Simulation summary

amorphous InGaZnO4 of low density (5.24 g/cm³), O atom (neighbours Zn at 1.92 Å (which has 3 O), Zn at 2.07 Å (5 O), In at 2.15 Å (5 O), In at 2.18 Å (4 O); 2.98 Å from the defect) at interstitial H (charge -1; as H on metal; nearest metals In at 1.7 Å, Ga at 3.1 Å, Ga at 3.5 Å, Zn at 3.7 Å and Ga at 3.7 Å) by LAK on r2SCAN geometries (remark: such values missed their lab check; a learned potential made the glass; usually not the lowest form at this charge) => ¹⁷O quadrupole coupling constant (C_Q) -3.47 MHz, EFG asymmetry parameter η 0.13